First-principles data

The (010) surface of NiSi in Pmmn (ending in NiSi over NiSi) was studied in DFT-r2SCAN, where its WF equals 5.0 eV. Experimentally, NiSi (Pnma) has a work function of 4.84 eV (approximate value).
The (011) surface of orthorhombic Y6Co2Zn in Immm, #71 (terminated by a half layer of Zn over Y) was studied in DFT-r2SCAN, where its WF equals 3.0 eV.
The (111) surface of DySb in Fm-3m (ending in half a plane of Sb over Dy) was studied in r²SCAN+rVV10, where its WF equals 5.1 eV.
The (10-1) surface of monoclinic Ni2VSn in C2/m, #12 (terminated by a half layer of Ni over VSn) was studied in DFT-r2SCAN, where its WF equals 4.5 eV.
The (100) surface of tetragonal Fe2MnGa in P4/mmm, #123 (terminated by FeGa over FeMn) was studied in DFT-r2SCAN, where its WF equals 4.5 eV.
Within DFT-r2SCAN, the (100) surface of Heusler Co2MnSb (terminated by 2 Co over MnSb) is found to have a WF of 4.2 eV.
Within DFT-r2SCAN, the (11-20) surface of Sr2Pt3In4 in P-62m (ending in half a plane of In over 2 Sr) is found to have a WF of 3.4 eV.
The (110) surface of tetragonal Mg2NiIr5B2 in P4/mbm, #127 (terminated by 2 Ni over MgIr2) was studied in DFT-r2SCAN, where its WF equals 4.4 eV.
Within DFT-r2SCAN, the (110) surface of γ′-Ni4N (terminated by a half layer of Ni over Ni2N) is found to have a WF of 4.7 eV.
Within DFT-r2SCAN, the (011) surface of orthorhombic Sc8Ru2Ga in Imm2, #44 (terminated by a half layer of Sc over ScRu) is found to have a WF of 3.0 eV.
Within DFT-r2SCAN, the (110) surface of Sc3AlO in Pm-3m (ending in 2 Sc over ScAlO) is found to have a WF of 3.0 eV.
The (001) surface of monoclinic FeZn13 in C2/m, #12 (terminated by Zn over 2 Zn) was studied in DFT-r2SCAN, where its WF equals 4.2 eV.